Relaxed structures from a DFT study of these cases:
- a 2-atom Co cluster on bare RuAl(110)
- a single Co adatom on bare RuAl(110)
- a 3-atom Co cluster on bare RuAl(110)
- a 4-atom Co cluster on bare RuAl(110)
- a 5-atom Co cluster on bare RuAl(110)
- a 6-atom Co cluster on bare RuAl(110)

They can include metastable forms and reference structures, such as a clean host or a free molecule. Learned potentials proposed many of the starting structures, and made any amorphous part.

A slab (Al32Co5Ru32, net moment 10.3 μB), relaxed in PBEsol with the first 32 atoms held:
69
Lattice="11.9071 0 0 -5.9535 8.4196 0 0 0 24.8" pbc="T T F"
Al 1.488 0 2
Al 4.465 0 2
Al 7.442 0 2
Al 10.419 0 2
Ru 0 2.105 2
Ru 2.977 2.105 2
Ru 5.954 2.105 2
Ru 8.93 2.105 2
Al -1.488 4.21 2
Al 1.488 4.21 2
Al 4.465 4.21 2
Al 7.442 4.21 2
Ru -2.977 6.315 2
Ru 0 6.315 2
Ru 2.977 6.315 2
Ru 5.954 6.315 2
Ru 0 0 4.105
Ru 2.977 0 4.105
Ru 5.954 0 4.105
Ru 8.93 0 4.105
Al -1.488 2.105 4.105
Al 1.488 2.105 4.105
Al 4.465 2.105 4.105
Al 7.442 2.105 4.105
Ru -2.977 4.21 4.105
Ru 0 4.21 4.105
Ru 2.977 4.21 4.105
Ru 5.954 4.21 4.105
Al -4.465 6.315 4.105
Al -1.488 6.315 4.105
Al 1.488 6.315 4.105
Al 4.465 6.315 4.105
Ru -0.018 2.104 6.164
Ru 2.958 2.105 6.188
Ru 5.973 2.105 6.188
Ru 8.948 2.106 6.163
Al -1.488 4.219 6.174
Al 1.472 4.218 6.173
Al 4.465 4.213 6.218
Al 7.459 4.219 6.173
Ru -2.97 6.325 6.22
Ru -0.006 6.325 6.22
Ru 2.983 6.305 6.22
Ru 5.947 6.305 6.22
Al -4.482 8.411 6.173
Al -1.488 8.417 6.218
Al 1.505 8.412 6.173
Al 4.465 8.411 6.174
Al 1.347 2.107 8.246
Al 4.465 2.105 8.17
Al 7.583 2.104 8.246
Ru 2.897 0.041 8.349
Ru 6.032 0.039 8.347
Al -1.488 2.105 8.29
Ru -2.945 4.249 8.264
Ru -0.034 4.249 8.261
Ru 2.898 4.171 8.346
Ru 6.034 4.17 8.349
Al -4.465 6.315 8.329
Al 1.488 6.315 8.334
Ru 3.011 8.381 8.261
Ru 5.921 8.381 8.264
Al 4.465 6.234 8.366
Al -1.488 6.395 8.366
Co 2.938 2.106 10.062
Co 5.992 2.105 10.062
Co 4.466 0.382 10.178
Co 4.463 3.828 10.177
Co 4.466 2.103 11.712

A slab (Al32Co5Ru32, net moment 11.4 μB), relaxed in r2SCAN+rVV10 with the first 32 atoms held:
69
Lattice="11.9071 0 0 -5.9535 8.4196 0 0 0 24.8" pbc="T T F"
Al 1.488 0 2
Al 4.465 0 2
Al 7.442 0 2
Al 10.419 0 2
Ru 0 2.105 2
Ru 2.977 2.105 2
Ru 5.954 2.105 2
Ru 8.93 2.105 2
Al -1.488 4.21 2
Al 1.488 4.21 2
Al 4.465 4.21 2
Al 7.442 4.21 2
Ru -2.977 6.315 2
Ru 0 6.315 2
Ru 2.977 6.315 2
Ru 5.954 6.315 2
Ru 0 0 4.105
Ru 2.977 0 4.105
Ru 5.954 0 4.105
Ru 8.93 0 4.105
Al -1.488 2.105 4.105
Al 1.488 2.105 4.105
Al 4.465 2.105 4.105
Al 7.442 2.105 4.105
Ru -2.977 4.21 4.105
Ru 0 4.21 4.105
Ru 2.977 4.21 4.105
Ru 5.954 4.21 4.105
Al -4.465 6.315 4.105
Al -1.488 6.315 4.105
Al 1.488 6.315 4.105
Al 4.465 6.315 4.105
Al 7.433 0 6.172
Ru -0.032 2.094 6.185
Ru 3.012 2.109 6.176
Ru 5.963 2.111 6.185
Ru 8.916 2.112 6.191
Al -1.504 4.22 6.172
Al 1.49 4.212 6.203
Al 4.483 4.221 6.18
Al 7.438 4.22 6.186
Ru -2.971 6.317 6.216
Ru 0.007 6.305 6.219
Ru 2.973 6.303 6.234
Ru 5.951 6.335 6.235
Al -4.429 8.415 6.177
Al -1.466 8.41 6.195
Al 4.421 8.415 6.174
Al 1.492 2.106 8.074
Ru 8.895 0.005 8.339
Al 4.545 2.076 8.298
Al 7.44 2.134 8.295
Al 10.327 2.138 8.277
Ru -2.983 4.248 8.287
Ru 5.953 4.222 8.29
Al -4.446 6.323 8.317
Al -1.472 6.347 8.325
Al 1.493 6.273 8.334
Al 4.434 6.309 8.347
Ru 0.055 8.412 8.294
Ru 5.929 8.404 8.304
Ru 3.009 0.022 8.381
Ru -0.059 4.19 8.363
Ru 3.029 4.164 8.383
Co 0.198 2.073 10.077
Co 2.707 2.074 10.099
Co 1.4 0.083 10.239
Co 10.5 0.321 10.222
Co 1.441 4.078 10.216

A slab (Al32Co5Ru32, net moment 11.4 μB), relaxed in RPBE with the first 32 atoms held:
69
Lattice="11.9071 0 0 -5.9535 8.4196 0 0 0 24.8" pbc="T T F"
Al 1.488 0 2
Al 4.465 0 2
Al 7.442 0 2
Al 10.419 0 2
Ru 0 2.105 2
Ru 2.977 2.105 2
Ru 5.954 2.105 2
Ru 8.93 2.105 2
Al -1.488 4.21 2
Al 1.488 4.21 2
Al 4.465 4.21 2
Al 7.442 4.21 2
Ru -2.977 6.315 2
Ru 0 6.315 2
Ru 2.977 6.315 2
Ru 5.954 6.315 2
Ru 0 0 4.105
Ru 2.977 0 4.105
Ru 5.954 0 4.105
Ru 8.93 0 4.105
Al -1.488 2.105 4.105
Al 1.488 2.105 4.105
Al 4.465 2.105 4.105
Al 7.442 2.105 4.105
Ru -2.977 4.21 4.105
Ru 0 4.21 4.105
Ru 2.977 4.21 4.105
Ru 5.954 4.21 4.105
Al -4.465 6.315 4.105
Al -1.488 6.315 4.105
Al 1.488 6.315 4.105
Al 4.465 6.315 4.105
Al 1.525 0 6.231
Al 7.433 0.001 6.226
Ru -0.03 2.095 6.235
Ru 3.009 2.11 6.229
Ru 5.957 2.111 6.233
Ru 8.92 2.11 6.245
Al -1.496 4.219 6.224
Al 4.481 4.224 6.233
Al 7.435 4.22 6.239
Al -1.471 8.411 6.25
Al 4.425 8.414 6.229
Al 1.488 4.209 6.266
Ru -2.971 6.318 6.262
Ru 0.009 6.304 6.266
Ru 2.972 6.304 6.28
Ru 5.954 6.341 6.277
Al 1.484 2.109 8.192
Ru 8.897 0.006 8.447
Al 4.531 2.08 8.42
Al 7.438 2.138 8.405
Al 10.345 2.135 8.403
Ru -2.975 4.245 8.369
Ru 5.948 4.223 8.38
Al -4.448 6.314 8.43
Al -1.473 6.347 8.429
Al 1.495 6.283 8.442
Ru 0.051 8.414 8.383
Ru 5.938 8.392 8.398
Ru 3.002 0.017 8.497
Ru -0.053 4.202 8.478
Ru 3.025 4.175 8.491
Al 4.439 6.312 8.457
Co 10.522 0.36 10.324
Co 0.217 2.081 10.254
Co 2.675 2.078 10.256
Co 1.395 0.058 10.394
Co 1.461 4.136 10.371

A slab (Al32Co5Ru32, net moment 14.9 μB), relaxed in r2SCAN+rVV10 with the first 32 atoms held:
69
Lattice="11.9071 0 0 -5.9535 8.4196 0 0 0 24.8" pbc="T T F"
Al 1.488 0 2
Al 4.465 0 2
Al 7.442 0 2
Al 10.419 0 2
Ru 0 2.105 2
Ru 2.977 2.105 2
Ru 5.954 2.105 2
Ru 8.93 2.105 2
Al -1.488 4.21 2
Al 1.488 4.21 2
Al 4.465 4.21 2
Al 7.442 4.21 2
Ru -2.977 6.315 2
Ru 0 6.315 2
Ru 2.977 6.315 2
Ru 5.954 6.315 2
Ru 0 0 4.105
Ru 2.977 0 4.105
Ru 5.954 0 4.105
Ru 8.93 0 4.105
Al -1.488 2.105 4.105
Al 1.488 2.105 4.105
Al 4.465 2.105 4.105
Al 7.442 2.105 4.105
Ru -2.977 4.21 4.105
Ru 0 4.21 4.105
Ru 2.977 4.21 4.105
Ru 5.954 4.21 4.105
Al -4.465 6.315 4.105
Al -1.488 6.315 4.105
Al 1.488 6.315 4.105
Al 4.465 6.315 4.105
Ru -0.031 2.105 6.175
Ru 2.977 2.105 6.17
Ru 5.984 2.105 6.174
Ru 8.93 2.105 6.196
Al -1.491 4.215 6.198
Al 1.461 4.218 6.188
Al 4.493 4.218 6.188
Al 7.445 4.215 6.199
Ru -2.977 6.319 6.216
Ru 0 6.315 6.217
Ru 2.977 6.311 6.216
Ru 5.954 6.315 6.216
Al -4.493 8.411 6.188
Al -1.461 8.411 6.188
Al 1.491 8.415 6.199
Al 4.462 8.415 6.198
Al 1.465 2.105 8.106
Al 4.489 2.105 8.106
Ru 8.931 0.007 8.293
Al -1.486 2.105 8.309
Al 7.44 2.105 8.309
Ru 8.93 4.203 8.293
Ru 2.977 4.282 8.322
Al -1.464 6.288 8.33
Al 1.464 6.342 8.33
Al 4.49 6.342 8.33
Al 7.417 6.288 8.329
Ru -2.977 8.348 8.322
Ru 0.013 0.009 8.377
Ru 5.941 0.009 8.377
Ru 0.013 4.201 8.377
Ru 5.941 4.201 8.377
Co 1.728 0.885 10.157
Co 4.225 0.885 10.157
Co 1.729 3.325 10.157
Co 4.225 3.325 10.157
Co 2.977 2.105 11.766

A slab (Al32Co5Ru32, net moment 10.4 μB), relaxed in RPBE with the first 32 atoms held:
69
Lattice="11.9071 0 0 -5.9535 8.4196 0 0 0 24.8" pbc="T T F"
Al 1.488 0 2
Al 4.465 0 2
Al 7.442 0 2
Al 10.419 0 2
Ru 0 2.105 2
Ru 2.977 2.105 2
Ru 5.954 2.105 2
Ru 8.93 2.105 2
Al -1.488 4.21 2
Al 1.488 4.21 2
Al 4.465 4.21 2
Al 7.442 4.21 2
Ru -2.977 6.315 2
Ru 0 6.315 2
Ru 2.977 6.315 2
Ru 5.954 6.315 2
Ru 0 0 4.105
Ru 2.977 0 4.105
Ru 5.954 0 4.105
Ru 8.93 0 4.105
Al -1.488 2.105 4.105
Al 1.488 2.105 4.105
Al 4.465 2.105 4.105
Al 7.442 2.105 4.105
Ru -2.977 4.21 4.105
Ru 0 4.21 4.105
Ru 2.977 4.21 4.105
Ru 5.954 4.21 4.105
Al -4.465 6.315 4.105
Al -1.488 6.315 4.105
Al 1.488 6.315 4.105
Al 4.465 6.315 4.105
Ru -0.029 2.105 6.235
Ru 2.977 2.105 6.226
Ru 5.983 2.105 6.235
Ru 8.93 2.105 6.245
Al 1.459 4.216 6.232
Al 4.495 4.216 6.232
Al -4.495 8.414 6.232
Al -1.458 8.414 6.232
Al -1.494 4.215 6.25
Al 7.448 4.216 6.25
Ru -2.977 6.322 6.261
Ru 0 6.315 6.274
Ru 2.977 6.308 6.261
Ru 5.954 6.315 6.274
Al 1.494 8.414 6.25
Al 4.459 8.414 6.25
Al 1.468 2.105 8.239
Al 4.485 2.105 8.239
Ru 8.931 0.011 8.39
Al -1.487 2.105 8.43
Al 7.441 2.105 8.43
Ru 8.93 4.199 8.39
Ru 2.977 4.275 8.38
Ru -2.976 8.354 8.379
Ru 0.016 0.004 8.48
Ru 5.938 0.004 8.48
Ru 0.016 4.206 8.48
Ru 5.938 4.206 8.48
Al -1.475 6.287 8.452
Al 1.476 6.342 8.451
Al 4.477 6.342 8.451
Al 7.429 6.287 8.452
Co 1.734 0.836 10.284
Co 4.22 0.836 10.284
Co 1.735 3.372 10.285
Co 4.218 3.372 10.285
Co 2.977 2.103 11.821

A slab (Al32Co6Ru32, net moment 10.8 μB), relaxed in PBEsol with the first 32 atoms held:
70
Lattice="11.9071 0 0 -5.9535 8.4196 0 0 0 24.8" pbc="T T F"
Al 1.488 0 2
Al 4.465 0 2
Al 7.442 0 2
Al 10.419 0 2
Ru 0 2.105 2
Ru 2.977 2.105 2
Ru 5.954 2.105 2
Ru 8.93 2.105 2
Al -1.488 4.21 2
Al 1.488 4.21 2
Al 4.465 4.21 2
Al 7.442 4.21 2
Ru -2.977 6.315 2
Ru 0 6.315 2
Ru 2.977 6.315 2
Ru 5.954 6.315 2
Ru 0 0 4.105
Ru 2.977 0 4.105
Ru 5.954 0 4.105
Ru 8.93 0 4.105
Al -1.488 2.105 4.105
Al 1.488 2.105 4.105
Al 4.465 2.105 4.105
Al 7.442 2.105 4.105
Ru -2.977 4.21 4.105
Ru 0 4.21 4.105
Ru 2.977 4.21 4.105
Ru 5.954 4.21 4.105
Al -4.465 6.315 4.105
Al -1.488 6.315 4.105
Al 1.488 6.315 4.105
Al 4.465 6.315 4.105
Ru 5.942 6.315 6.149
Al 1.52 0.012 6.188
Al 4.468 0 6.214
Al 7.443 0.015 6.188
Al 10.383 0.013 6.166
Ru -0.004 2.102 6.229
Ru 2.984 2.096 6.228
Ru 5.951 2.108 6.228
Ru 8.938 2.114 6.228
Al -1.486 4.211 6.214
Al 1.49 4.194 6.187
Al 4.431 4.197 6.167
Al 7.474 4.198 6.188
Ru -2.955 6.315 6.179
Ru 0.023 6.315 6.172
Ru 2.943 6.314 6.166
Al 4.435 6.314 8.097
Al 7.381 6.316 8.104
Al -1.373 6.315 8.234
Ru 6.004 0.013 8.28
Ru -0.042 0.079 8.265
Ru 5.916 4.133 8.267
Ru 0.051 4.195 8.278
Al 1.515 6.314 8.321
Ru 8.948 0.009 8.353
Al 4.431 2.035 8.369
Al 1.53 2.085 8.365
Al 7.484 2.125 8.364
Al -1.527 2.177 8.373
Ru 2.996 4.2 8.355
Ru -3.003 4.294 8.411
Ru -3.003 8.338 8.412
Co 4.622 5.067 10.077
Co 7.088 5.06 10.136
Co -2.925 6.316 10.075
Co -4.821 7.571 10.134
Co 4.62 7.564 10.077
Co 5.858 6.316 11.553

A slab (Al32Co6Ru32, net moment 12.6 μB), relaxed in PBEsol with the first 32 atoms held:
70
Lattice="11.9071 0 0 -5.9535 8.4196 0 0 0 24.8" pbc="T T F"
Al 1.488 0 2
Al 4.465 0 2
Al 7.442 0 2
Al 10.419 0 2
Ru 0 2.105 2
Ru 2.977 2.105 2
Ru 5.954 2.105 2
Ru 8.93 2.105 2
Al -1.488 4.21 2
Al 1.488 4.21 2
Al 4.465 4.21 2
Al 7.442 4.21 2
Ru -2.977 6.315 2
Ru 0 6.315 2
Ru 2.977 6.315 2
Ru 5.954 6.315 2
Ru 0 0 4.105
Ru 2.977 0 4.105
Ru 5.954 0 4.105
Ru 8.93 0 4.105
Al -1.488 2.105 4.105
Al 1.488 2.105 4.105
Al 4.465 2.105 4.105
Al 7.442 2.105 4.105
Ru -2.977 4.21 4.105
Ru 0 4.21 4.105
Ru 2.977 4.21 4.105
Ru 5.954 4.21 4.105
Al -4.465 6.315 4.105
Al -1.488 6.315 4.105
Al 1.488 6.315 4.105
Al 4.465 6.315 4.105
Al 4.466 4.212 6.121
Al 4.465 0 6.205
Ru -0.011 2.098 6.195
Ru 2.939 2.116 6.18
Ru 5.992 2.116 6.18
Ru 8.941 2.098 6.195
Al -1.488 4.211 6.172
Al 1.441 4.217 6.181
Al 7.489 4.217 6.182
Ru -2.969 6.326 6.239
Ru -0.008 6.326 6.239
Ru 2.967 6.296 6.226
Ru 5.963 6.296 6.226
Al -4.476 8.409 6.167
Al 1.5 8.409 6.167
Al 4.465 8.406 6.18
Al 4.465 2.092 8.084
Al 1.415 2.074 8.309
Al 7.515 2.075 8.309
Al 10.419 2.06 8.32
Ru -2.935 4.196 8.344
Ru -0.041 4.196 8.344
Ru 2.992 4.238 8.262
Ru 5.938 4.238 8.262
Al 4.465 6.334 8.34
Ru 2.97 8.385 8.254
Ru 5.96 8.385 8.254
Ru 2.921 0.019 8.35
Ru 6.009 0.018 8.35
Al -4.435 6.297 8.371
Al -1.488 6.339 8.376
Al 1.459 6.297 8.371
Co 3.216 2.158 10.087
Co 5.715 2.159 10.087
Co 1.659 3.834 10.107
Co 7.272 3.834 10.107
Co 4.466 0.177 10.152
Co 4.465 4.069 10.207

A slab (Al32Co6Ru32, net moment 12.6 μB), relaxed in PBEsol with the first 32 atoms held:
70
Lattice="11.9071 0 0 -5.9535 8.4196 0 0 0 24.8" pbc="T T F"
Al 1.488 0 2
Al 4.465 0 2
Al 7.442 0 2
Al 10.419 0 2
Ru 0 2.105 2
Ru 2.977 2.105 2
Ru 5.954 2.105 2
Ru 8.93 2.105 2
Al -1.488 4.21 2
Al 1.488 4.21 2
Al 4.465 4.21 2
Al 7.442 4.21 2
Ru -2.977 6.315 2
Ru 0 6.315 2
Ru 2.977 6.315 2
Ru 5.954 6.315 2
Ru 0 0 4.105
Ru 2.977 0 4.105
Ru 5.954 0 4.105
Ru 8.93 0 4.105
Al -1.488 2.105 4.105
Al 1.488 2.105 4.105
Al 4.465 2.105 4.105
Al 7.442 2.105 4.105
Ru -2.977 4.21 4.105
Ru 0 4.21 4.105
Ru 2.977 4.21 4.105
Ru 5.954 4.21 4.105
Al -4.465 6.315 4.105
Al -1.488 6.315 4.105
Al 1.488 6.315 4.105
Al 4.465 6.315 4.105
Al 1.506 0.01 6.182
Al 4.461 0.009 6.171
Al 7.4 0.01 6.169
Al 10.459 0 6.168
Ru 0.001 2.099 6.213
Ru 2.976 2.11 6.213
Al -1.484 4.202 6.171
Al 1.471 4.2 6.183
Al 4.424 4.21 6.168
Al 7.485 4.201 6.17
Ru -2.966 6.313 6.192
Ru -0.011 6.317 6.192
Ru 2.939 6.332 6.18
Ru 5.992 6.298 6.18
Ru 5.956 2.133 6.25
Ru 8.929 2.077 6.25
Al 4.466 6.315 8.086
Ru 3.018 0.038 8.264
Ru 8.917 0.009 8.273
Al 1.488 2.106 8.337
Ru -2.965 4.218 8.323
Ru -0.043 4.173 8.265
Ru 5.966 4.201 8.272
Al 1.404 6.241 8.304
Al -1.489 6.316 8.312
Al -4.381 6.387 8.304
Ru -0.01 8.412 8.323
Al 4.459 2.117 8.355
Al 7.442 2.106 8.412
Al 10.425 2.091 8.355
Ru 2.939 4.217 8.353
Ru -5.914 8.413 8.353
Co 7.325 4.627 10.098
Co 3.193 6.325 10.074
Co 5.738 6.305 10.075
Co 1.605 8.002 10.099
Co 4.508 4.391 10.17
Co 4.423 8.24 10.171

A slab (Al32Co6Ru32, net moment 11.5 μB), relaxed in PBEsol with the first 32 atoms held:
70
Lattice="11.9071 0 0 -5.9535 8.4196 0 0 0 24.8" pbc="T T F"
Al 1.488 0 2
Al 4.465 0 2
Al 7.442 0 2
Al 10.419 0 2
Ru 0 2.105 2
Ru 2.977 2.105 2
Ru 5.954 2.105 2
Ru 8.93 2.105 2
Al -1.488 4.21 2
Al 1.488 4.21 2
Al 4.465 4.21 2
Al 7.442 4.21 2
Ru -2.977 6.315 2
Ru 0 6.315 2
Ru 2.977 6.315 2
Ru 5.954 6.315 2
Ru 0 0 4.105
Ru 2.977 0 4.105
Ru 5.954 0 4.105
Ru 8.93 0 4.105
Al -1.488 2.105 4.105
Al 1.488 2.105 4.105
Al 4.465 2.105 4.105
Al 7.442 2.105 4.105
Ru -2.977 4.21 4.105
Ru 0 4.21 4.105
Ru 2.977 4.21 4.105
Ru 5.954 4.21 4.105
Al -4.465 6.315 4.105
Al -1.488 6.315 4.105
Al 1.488 6.315 4.105
Al 4.465 6.315 4.105
Al 10.369 0.009 6.149
Al 4.416 4.201 6.149
Al 1.529 0.005 6.176
Al 7.45 0.013 6.197
Ru 0.005 2.096 6.229
Ru 2.983 2.095 6.221
Ru 5.959 2.113 6.228
Ru 8.937 2.115 6.221
Al -1.473 4.212 6.193
Al 1.496 4.197 6.196
Al 7.481 4.205 6.176
Ru -2.964 6.314 6.214
Ru 0.013 6.315 6.19
Ru 2.94 6.315 6.161
Ru 5.951 6.315 6.17
Al -1.474 8.418 6.193
Al 4.408 6.315 8.109
Ru -0.048 0.085 8.216
Ru 5.905 4.125 8.217
Al 7.331 6.315 8.212
Ru 6.002 0.01 8.273
Ru 0.048 4.2 8.273
Al -1.407 6.315 8.319
Al 1.513 6.315 8.325
Ru 8.974 0 8.357
Al 4.437 2.036 8.354
Al 1.542 2.101 8.373
Al 7.495 2.11 8.372
Al -1.516 2.174 8.355
Ru 3.02 4.21 8.357
Ru -2.963 4.264 8.364
Ru -2.964 8.366 8.364
Co 7.221 4.552 10.105
Co 4.878 5.163 10.139
Co -3.196 6.316 10.096
Co 4.877 7.472 10.136
Co -4.686 8.083 10.107
Co 6.639 6.317 11.344

A slab (Al32Co6Ru32, net moment 12 μB), relaxed in PBEsol with the first 32 atoms held:
70
Lattice="11.9071 0 0 -5.9535 8.4196 0 0 0 24.8" pbc="T T F"
Al 1.488 0 2
Al 4.465 0 2
Al 7.442 0 2
Al 10.419 0 2
Ru 0 2.105 2
Ru 2.977 2.105 2
Ru 5.954 2.105 2
Ru 8.93 2.105 2
Al -1.488 4.21 2
Al 1.488 4.21 2
Al 4.465 4.21 2
Al 7.442 4.21 2
Ru -2.977 6.315 2
Ru 0 6.315 2
Ru 2.977 6.315 2
Ru 5.954 6.315 2
Ru 0 0 4.105
Ru 2.977 0 4.105
Ru 5.954 0 4.105
Ru 8.93 0 4.105
Al -1.488 2.105 4.105
Al 1.488 2.105 4.105
Al 4.465 2.105 4.105
Al 7.442 2.105 4.105
Ru -2.977 4.21 4.105
Ru 0 4.21 4.105
Ru 2.977 4.21 4.105
Ru 5.954 4.21 4.105
Al -4.465 6.315 4.105
Al -1.488 6.315 4.105
Al 1.488 6.315 4.105
Al 4.465 6.315 4.105
Al 4.478 4.203 6.147
Al 1.468 0.009 6.164
Al 4.468 -0.001 6.222
Al 7.451 0.008 6.16
Al 10.423 0.015 6.181
Ru -0.002 2.128 6.233
Ru 2.982 2.092 6.24
Ru 5.942 2.094 6.221
Ru 8.926 2.107 6.215
Al -1.528 4.208 6.178
Al 1.527 4.203 6.165
Al 7.424 4.203 6.195
Ru -2.999 6.322 6.193
Ru 0.022 6.303 6.195
Ru 2.999 6.317 6.175
Ru 5.939 6.32 6.166
Al -1.462 6.324 8.175
Al 1.628 6.339 8.236
Ru 0.001 0.038 8.264
Ru 8.926 0.069 8.255
Al 7.423 2.169 8.337
Ru 0.03 4.19 8.273
Ru 3.056 4.191 8.313
Ru 5.851 4.185 8.269
Al 7.306 6.268 8.266
Al 4.465 6.376 8.294
Ru -3.083 8.361 8.345
Al 4.455 1.998 8.38
Al -1.504 2.144 8.365
Al 1.516 2.112 8.371
Ru -3.005 4.252 8.358
Ru 0.106 8.399 8.351
Co 1.474 4.587 10.076
Co -2.952 6.279 10.066
Co 0.113 6.359 10.121
Co -1.496 8.077 10.14
Co -1.38 4.597 10.206
Co -1.43 6.364 11.717

A slab (Al32Co6Ru32, net moment 13.6 μB), relaxed in r2SCAN+rVV10 with the first 32 atoms held:
70
Lattice="11.9071 0 0 -5.9535 8.4196 0 0 0 24.8" pbc="T T F"
Al 1.488 0 2
Al 4.465 0 2
Al 7.442 0 2
Al 10.419 0 2
Ru 0 2.105 2
Ru 2.977 2.105 2
Ru 5.954 2.105 2
Ru 8.93 2.105 2
Al -1.488 4.21 2
Al 1.488 4.21 2
Al 4.465 4.21 2
Al 7.442 4.21 2
Ru -2.977 6.315 2
Ru 0 6.315 2
Ru 2.977 6.315 2
Ru 5.954 6.315 2
Ru 0 0 4.105
Ru 2.977 0 4.105
Ru 5.954 0 4.105
Ru 8.93 0 4.105
Al -1.488 2.105 4.105
Al 1.488 2.105 4.105
Al 4.465 2.105 4.105
Al 7.442 2.105 4.105
Ru -2.977 4.21 4.105
Ru 0 4.21 4.105
Ru 2.977 4.21 4.105
Ru 5.954 4.21 4.105
Al -4.465 6.315 4.105
Al -1.488 6.315 4.105
Al 1.488 6.315 4.105
Al 4.465 6.315 4.105
Al 4.465 0 6.204
Ru -0.014 2.095 6.189
Ru 2.944 2.113 6.183
Ru 5.986 2.113 6.183
Ru 8.944 2.095 6.189
Al -1.488 4.21 6.164
Al 1.448 4.215 6.191
Al 4.465 4.215 6.152
Al 7.483 4.215 6.191
Ru -2.97 6.325 6.234
Ru -0.006 6.325 6.234
Ru 2.966 6.301 6.228
Ru 5.965 6.301 6.228
Al -4.477 8.41 6.178
Al 1.5 8.41 6.178
Al 4.465 8.403 6.181
Al 4.465 2.099 8.088
Al 1.397 2.085 8.273
Al 7.533 2.085 8.272
Al 10.419 2.058 8.303
Ru -2.91 4.202 8.346
Ru -0.067 4.202 8.345
Ru 2.971 4.219 8.32
Ru 5.959 4.219 8.32
Al 4.465 6.311 8.306
Ru 2.983 8.383 8.283
Ru 5.947 8.383 8.283
Ru 2.925 0.036 8.375
Ru 6.006 0.036 8.376
Al -4.426 6.299 8.354
Al 1.449 6.299 8.354
Al -1.488 6.366 8.354
Co 3.163 2.155 10.104
Co 5.769 2.156 10.104
Co 4.465 0.19 10.226
Co 1.559 3.922 10.215
Co 7.372 3.924 10.215
Co 4.466 4.087 10.264

A slab (Al32Co6Ru32, net moment 13.4 μB), relaxed in RPBE with the first 32 atoms held:
70
Lattice="11.9071 0 0 -5.9535 8.4196 0 0 0 24.8" pbc="T T F"
Al 1.488 0 2
Al 4.465 0 2
Al 7.442 0 2
Al 10.419 0 2
Ru 0 2.105 2
Ru 2.977 2.105 2
Ru 5.954 2.105 2
Ru 8.93 2.105 2
Al -1.488 4.21 2
Al 1.488 4.21 2
Al 4.465 4.21 2
Al 7.442 4.21 2
Ru -2.977 6.315 2
Ru 0 6.315 2
Ru 2.977 6.315 2
Ru 5.954 6.315 2
Ru 0 0 4.105
Ru 2.977 0 4.105
Ru 5.954 0 4.105
Ru 8.93 0 4.105
Al -1.488 2.105 4.105
Al 1.488 2.105 4.105
Al 4.465 2.105 4.105
Al 7.442 2.105 4.105
Ru -2.977 4.21 4.105
Ru 0 4.21 4.105
Ru 2.977 4.21 4.105
Ru 5.954 4.21 4.105
Al -4.465 6.315 4.105
Al -1.488 6.315 4.105
Al 1.488 6.315 4.105
Al 4.465 6.315 4.105
Ru -0.01 2.098 6.244
Ru 2.946 2.112 6.234
Ru 5.985 2.112 6.234
Ru 8.94 2.098 6.244
Al -1.488 4.21 6.226
Al 1.45 4.215 6.243
Al 4.465 4.211 6.201
Al 7.48 4.215 6.243
Al -4.474 8.409 6.229
Al 1.497 8.409 6.229
Al 4.465 8.404 6.236
Al 4.465 0.003 6.265
Ru -2.968 6.325 6.282
Ru -0.009 6.325 6.283
Ru 2.967 6.297 6.269
Ru 5.963 6.297 6.269
Al 4.465 2.102 8.203
Al 1.421 2.087 8.399
Al 7.509 2.087 8.399
Al 10.419 2.067 8.419
Ru 2.976 4.237 8.41
Ru 5.954 4.237 8.41
Al 4.465 6.327 8.421
Ru 2.974 8.391 8.37
Ru 5.957 8.391 8.37
Ru 2.934 0.019 8.479
Ru 5.996 0.019 8.479
Ru -2.932 4.201 8.457
Ru -0.044 4.201 8.457
Al -4.435 6.302 8.457
Al -1.488 6.339 8.464
Al 1.459 6.302 8.457
Co 3.193 2.131 10.281
Co 5.738 2.131 10.281
Co 1.623 3.852 10.341
Co 7.307 3.852 10.341
Co 4.466 0.109 10.381
Co 4.464 4.095 10.412

A slab (Al32Co6Ru32, net moment 18.5 μB), relaxed in r2SCAN+rVV10 with the first 32 atoms held:
70
Lattice="11.9071 0 0 -5.9535 8.4196 0 0 0 24.8" pbc="T T F"
Al 1.488 0 2
Al 4.465 0 2
Al 7.442 0 2
Al 10.419 0 2
Ru 0 2.105 2
Ru 2.977 2.105 2
Ru 5.954 2.105 2
Ru 8.93 2.105 2
Al -1.488 4.21 2
Al 1.488 4.21 2
Al 4.465 4.21 2
Al 7.442 4.21 2
Ru -2.977 6.315 2
Ru 0 6.315 2
Ru 2.977 6.315 2
Ru 5.954 6.315 2
Ru 0 0 4.105
Ru 2.977 0 4.105
Ru 5.954 0 4.105
Ru 8.93 0 4.105
Al -1.488 2.105 4.105
Al 1.488 2.105 4.105
Al 4.465 2.105 4.105
Al 7.442 2.105 4.105
Ru -2.977 4.21 4.105
Ru 0 4.21 4.105
Ru 2.977 4.21 4.105
Ru 5.954 4.21 4.105
Al -4.465 6.315 4.105
Al -1.488 6.315 4.105
Al 1.488 6.315 4.105
Al 4.465 6.315 4.105
Al 1.504 0.007 6.2
Al 4.485 0.007 6.195
Al 7.431 0.013 6.176
Al 10.393 0.011 6.179
Ru -0.002 2.087 6.232
Ru 2.984 2.093 6.227
Ru 5.952 2.123 6.233
Ru 8.937 2.117 6.227
Al -1.468 4.204 6.196
Al 1.477 4.197 6.176
Al 4.439 4.199 6.179
Al 7.458 4.203 6.199
Ru -2.94 6.315 6.169
Ru 0.014 6.315 6.185
Ru 2.949 6.314 6.179
Ru 5.932 6.315 6.167
Al -4.462 6.314 8.058
Al 4.403 6.316 8.159
Ru 5.988 0.015 8.291
Ru 8.902 0.017 8.331
Al 1.505 2.073 8.33
Al 7.459 2.136 8.332
Ru 0.037 4.197 8.291
Ru 2.946 4.195 8.331
Al -1.394 6.314 8.29
Al 1.496 6.317 8.317
Ru 11.86 0.013 8.372
Al -1.5 2.13 8.352
Al 4.451 2.081 8.352
Ru 5.906 4.197 8.371
Ru -2.944 4.255 8.394
Ru -2.943 8.375 8.394
Co -3.229 6.316 10.068
Co 6.22 6.317 10.108
Co 4.395 4.949 10.213
Co 4.391 7.679 10.215
Co 7.359 4.302 10.272
Co -4.545 8.33 10.272
